Within HISS+SOC, the MgY2Au (110) surface (space group P4/mmm, No. 123) (12.9 Å thin film) is found to have an electron work function of 3.61 eV.
Within DFT (r2SCAN), the Ba2Sr6Ca (100) surface (space group C2/m, No. 12) (6.2 Å thin film) is found to have an electron work function of 2.46 eV.